Calculated properties

Formula	Space group	System	Theory	Remark	Result
the aqueous oxidation of the Si-Si bond of Si(SiH3)F2-SiH3 (a cluster model of silicon) by H2O2 with NH3	-	3 further explicit waters, etchant at 1 mol/L, its parts already together, multistep oxidation	LC-ωPBE-D3(BJ)/SMD//B3LYP-D4	this method missed its lab check	complexation free energy at 25 °C (reactant complex minus separated reactants) 22.8 kJ/mol; activation free energy ΔG‡ from the isolated reactants to TS1 at 25 °C (H transfer with formation of the Si-O bond) 22.9 kJ/mol; free energy of the adduct intermediate relative to the isolated reactants at 25 °C -8.1 kJ/mol; TS2 free energy at 25 °C referenced to infinitely separated reactants (Si-O bond making, Si-Si and O-O bond breaking) 41.9 kJ/mol; Gibbs free energy of the product complex relative to the separated reactants at 25 °C -552.1 kJ/mol
reaction cyclo[CH2CH2CH2CHCHCH]* → chd* + H* on Si-terminated Mo5Si3(110)	-	chd: 1,3-cyclohexadiene	rev-vdW-DF2	not checked against measurements	energy of reaction with all species adsorbed separately -0.34 eV
SrTiO$_{3}$ with the perovskite structure	-	(111) film clamped to the lattice of BaSnO3, space group Cc, pseudocubic axes a ≤ b ≤ c	DFT-LDA	not checked against measurements; the cell is polar, so this may be a frozen ferroelectric's response; omits the quantum motion that keeps real SrTiO3 non-polar	polarization estimated from nominal ionic charges 38.7 μC/cm2
indium gallium zinc oxide (InGaZnO$_{4}$)	P2/m	F$_\text{O}$-Li$_\text{Zn}$ associate, Ga and Zn ordered in rows, charge +1, spin 1/2, on the O site with 3 In and 1 Zn at a mean 2.12 Å, about Cs symmetry, nucleus: Ga with 5 O at 1.85 to 2.09 Å, 1.97 Å from the atom with the most spin, mean of 2 alike	r2SCAN on HSE06 geometries	the isotropic part lacks core polarization; in a test radical the isotropic part was over 25% off the all-electron value	isotropic hf interaction constant a of ⁶⁹Ga -61.5 MHz; anisotropic part (A∥ − a$_{iso}$)/2 of the ⁶⁹Ga hyperfine interaction -1.18 MHz
gaseous Mo(cod)(CO)	-	name: carbonyl(1,5-cyclooctadiene)molybdenum	B2GP-PLYP-D3(BJ)//ωB97X-D3(BJ)	not checked against measurements; spin-contaminated	AEA 0.73 eV; vertical electron detachment energy of the anion 1.29 eV
wz-AlN with a cation-site Y concentration of 33.3%	-	(0001) film at -1% biaxial strain, one quasi-random Al32Y16N48 cell	DFT-LDA	the same calculation in r2SCAN+rVV10 missed its lab check	k$_{t}$^2 13.6 %
the gas-phase reaction CH3CHNC(CH3)NC(CH2)CH3 → CH3CHNCNC(CH2)CH3 + CH3	-	-	r2SCAN+rVV10//PBE0-D3(BJ)	not checked against measurements	ΔH_298K of reaction 288.3 kJ/mol
O diffusion into the Ru(0001) surface	-	the most weakly bound atom of an adsorbed layer of 5.2 O atoms/nm² (3 per cell), with the others left on the surface, from its most stable site up to 2.15 Å deep to that 2.15 to 4.3 Å deep	RPBE + harmonic transition-state theory on rescaled rev-vdW-DF2 geometries and vibrations	not checked against measurements	log10 k (k in s⁻¹) at 200 °C -8.2; log10 k (k in s⁻¹) at 300 °C -4.5; log10 k (k in s⁻¹) at 400 °C -1.8
isolated Ti⁰–Sr⁰ atom pair	-	lowest electronic state found, spin-unrestricted	scalar-relativistic Hartree-Fock	unlike r2SCAN's	number of excess majority-spin electrons at a distance of 0.25 Å 2; number of excess majority-spin electrons at a distance of 0.7 Å 2; number of excess majority-spin electrons at a distance of 0.8 Å 2; number of excess majority-spin electrons at a distance of 2.6 Å 2
amorphous In-Ga-Zn-O (In:Ga:Zn = 4:2:3)	-	In atom (bonded to 5 O at 2.11 to 2.19 Å), defect-free, quenched sample 5	LAK on r2SCAN geometries	such values missed their lab check, which had only other elements; a learned potential made the glass	¹¹⁵In quadrupole coupling C_Q (eQV_zz/h) 192 MHz
gas-phase dissociation Mo(NtBu)2(NH2)2 → Mo(NtBu)2(NH2) + NH2	-	-	ωB97M-V//ωB97X-D3(BJ)	not checked against measurements	bond strength (BDE, 0 K) 3.55 eV
m-HfO$_{2}$	-	W$_\text{i}$, charge +3, spin 1/2, about C1 symmetry, nucleus: Hf with 7 O at 2.07 to 2.21 Å, 2.85 Å from the atom with the most spin	HSE	hardly checked against measurements for such a metal; the isotropic part lacks core polarization	Hf-177 isotropic HFCC -1.29 MHz; axial hyperfine constant b of hafnium-177 with A∥ = a + 2b 4.21 MHz
the gas-phase reaction HfCp2Cl2 + SiH(NH2)3 → HfHCpCl2 + Si(NH2)3(cyclo[CHCHCHCHCH])	-	second reactant: a molecular model of a hydride on nitride; surface modeled: silicon nitride	ωB97X-D3(BJ)	-	ΔS‡ (298 K, 1 bar, singlet path, vs. separated reactants) -195.1 J/(mol K); zero-point energy of the singlet transition state relative to the separated reactants 1.3 kJ/mol
o-Hf$_{0.5}$Zr$_{0.5}$O$_{2}$ (Pca2₁, polar) with 3.12% of O sites vacant and uncompensated	-	(111) film at 0% biaxial strain, one quasi-random Hf16Zr16O62 cell	GGA-PBEsol	not checked against measurements	direction-averaged clamped-strain static permittivity 24.2; out-of-plane static dielectric constant at fixed strain 24.2; mean optical dielectric constant 5.81; long-axis (a) static dielectric constant, strain-clamped 21.7; clamped static relative permittivity along b 26.5; ε$_{33}$^S (static, polar axis c) 24.4
AlN(10$\bar{1}$0) with NH$_{2}$ and H coadsorbed one per site on all first-layer Al and N atoms respectively	-	gain peak (mostly the antisymmetric N-C stretch of CH3 bonded to N) in the infrared difference spectrum (after less before, reacting groups only, field normal to the surface, 20 cm-1 line width) of the step N-H* + Hf(NMe2)4 → N-Hf(NMe2)3* + HNMe2, 0.9 nm² cell	r2SCAN+rVV10	not checked against measurements; noisy force constants; the product may have lower forms	IR intensity gained per cell (single-line equivalent at equal height) 18 km/mol
the reaction OC(O)CFO* → CFC(O)O* + O* on Cu(111)	-	-	harmonic transition-state theory on r2SCAN+rVV10//rev-vdW-DF2	the same calculation in rev-vdW-DF2 missed its lab check on barriers	log10 of the forward rate constant in s⁻¹ at 200 °C -10.5; log10 of the forward rate constant in s⁻¹ at 300 °C -6.6; log10 of the forward rate constant in s⁻¹ at 400 °C -3.9; log10 of the reverse reaction rate per site in s⁻¹ at unit coverages and 300 °C 7.2
α-cristobalite SiO$_{2}$(101) surface with 4.9 single silanol groups per nm²	-	F atom (in C2H5F4W; bonded to W; accepting an H bond from O; one of 3 alike) of the adsorbed product of the step O-WF5* + BEt3 → O-WEtF4* + BEt2F (earlier: WF6 binds at O-H and loses F as HF), coverage 0.61 per nm²	PBEsol ΔSCF on r2SCAN+rVV10 geometries	not checked against measurements; the product may have lower forms	F 1s CLS vs. W-bonded F in gas-phase WF$_{6}$ -2.04 eV
Ti(HCl)Cp(NH)Cl adsorbed on N/Ti-terminated TiN(100)	-	-	rev-vdW-DF2	some starts fell apart, so it may be short-lived	total net Bader charge summed over the adsorbate atoms -0.25 e; adsorbate-induced work function change, one adsorbate per 1.07 nm² 1.04 eV; highest-frequency harmonic mode of the adsorbate 3445 cm^-1
OH/H$_{2}$O-terminated GaN(0001) (3:1, one adsorbate on each top Ga atom)	-	surface O atom (bonded to Ga, and to Si of the adsorbate; 0.1 Å above the adsorbate-free surface's top heavy atom) beside the adsorbed product of the step O-H* + SiMe3(NMe2) → O-SiMe3* + HNMe2, coverage 0.95 per nm²	HSE06 ΔSCF on r2SCAN+rVV10 geometries	its lab check passed, but had no case like this; the slab has an unscreened polarization field; the surface is metastable, as it has a lower form; the slab's own field lowers the top's lines by roughly 0.2 eV against the substrate's; the product may have lower forms	O 1s XPS binding energy referred to the vacuum level of the surface before adsorption and calibrated to a single measured peak 535.26 eV
SiH$_{2}$Cl adsorbed on the Cp-precovered, Ni/Si-terminated NiSi(111) surface (1.9 Cp/nm²)	-	1.54 nm² cell	optB88-vdW//rev-vdW-DF2	the same calculation in rev-vdW-DF2 missed its lab check on clean surfaces; the clean surface's cell may differ in width	change in adsorbate binding energy from the clean surface (positive = weakened, negative = strengthened) -0.15 eV
gas-phase dissociation GaMe(OSiH3)⁻ → Ga(OSiH3)⁻ + CH3	-	-	ωB97M-V//ωB97X-D3(BJ)	not checked against measurements	E$_{diss}$ at 0 K 2.56 eV
fluorine interstitial (F_i) in a-In-Ga-Zn-O with In:Ga:Zn = 3:1:1	-	at a site where it rests at charge -1 as a fluoride ion, with F bonded to In at 2.20 Å, In at 2.32 Å, In at 2.52 Å, Fermi level at the conduction band minimum, against ½F2	HISS	a learned potential made the glass; not checked against measurements; one site in one model	defect formation energy, q = -1 -3.44 eV
Ga$_{2}$O$_{3}$ in the amorphous phase	-	O atom (bonded to 3 Ga; 3.50 Å from the defect) at interstitial H (charge -1; as a hydroxyl; nearest metals Ga at 2.4 Å, Ga at 2.4 Å, Ga at 2.8 Å, Ga at 3.0 Å and Ga at 3.3 Å)	HSE06 on r2SCAN geometries	such values missed their lab check; a learned potential made the glass; metals trap two of the electrons, and in HSE06 such forms are almost never as stable as charge +1; includes a lasting rearrangement of the glass	C_Q(¹⁷O) 5.83 MHz
Ti2CN	I41/amd	Cu migration by the interstitial mechanism, an ordered alloy	r²SCAN	-	q$_{Bader}$(Cu) at the transition state 0.26 e; Cu magnetic moment at the saddle point 0.0 Bohr magnetons; V$_{rel}$ (saddle point) 18.6 Å³; d$_{min}$(Cu-N) at the TS 1.76 angstrom; d$_{min}$(Cu-C) at the TS 1.82 angstrom; d$_{min}$(Cu-Ti) at the TS 2.04 angstrom